## reaction VCl₄(g) + Si₂Cl₆(g) → V(SiCl₃)Cl₃(g) + SiCl₄(g)
ωB97X-D3(BJ) results
reaction entropy at 298 K and 1 bar: 3.7 J/(mol K)
zero-point contribution to the reaction enthalpy: -0.5 kJ/mol